[r²SCAN molecular dynamics] SiC (P6_3mc), recoiling C atom, 4H, one of the inequivalent sites, 4 bonds to Si, 192-atom cell, T = 0 K, recoil ~3° off [000-1], 3° off the vector to a bonded neighbor, impact parameter b = 0.1 Å for Si lying 1.9 Å ahead: farthest excursion of the struck atom (after a recoil of 11.9 eV) = 1.08 Å, farthest excursion of the struck atom (after a recoil of 14.3 eV) = 1.19 Å, farthest excursion of the struck atom (after a recoil of 17.2 eV) = 1.29 Å, farthest excursion of the struck atom (after a recoil of 20.6 eV) = 1.37 Å, farthest excursion of the struck atom (after a recoil of 24.8 eV) = 1.45 Å, farthest excursion of the struck atom (after a recoil of 29.7 eV) = 1.52 Å